Simulation summary

trigonal HNbSSe [P3m1], superlattice with 3/3 periodicity by HSE06+D3(BJ) => volume 14.7 Å3/atom
rhombohedral AlGa₂SbSe₄Te₂ [R3m], superlattice with 2/2 periodicity by HSE06+D3 => volume 26.7 Å3/atom
CdSc2O [R-3m] by r²SCAN => formation energy per atom -1.70 eV atom⁻¹
orthorhombic CoCuNiSn [Amm2], superlattice with 1/1 periodicity by LDA => computed bandgap 0.00 eV
triclinic As₂Mg₂PSbSn₂ [P1], superlattice with 2/2 periodicity by PET-MAD-S 1.6+D3(BJ) (machine-learned potential) => formation energy per atom -0.33 eV atom⁻¹
A15 IrV₃ by LDA => electronic density of states near the Fermi level (within about 0.4 eV) 0.819 states/eV per atom
cubic PtSe₂ [Pa-3] by r²SCAN => formation energy per atom -0.21 eV atom⁻¹
trigonal CdMnSe₂ [P-3m1], superlattice with 1/1 periodicity by PBEsol+DMFT => largest screened d-shell local moment in the paramagnetic phase 4.772 μB, largest instantaneous d-shell moment m_inst 4.796 μB
tetragonal Ru₂Si₂Zr [I4/mmm] by PBEsol => K_0 203 GPa
GeSiC [I-4m2] by LAK (remark: doubtful: it includes the strain energy of another functional's geometry) => formation energy per atom 0.39 eV atom⁻¹
CsKCAs2 [Cm], 1 + 1 superlattice by PET-OMAD-S (machine-learned potential) => highest Γ-point phonon frequency of the simulation cell 1096 cm-1
Co2AsTe2, sheet, two layers, turned 180°, Te over Co by r²SCAN+rVV10 => work function φ 4.78 eV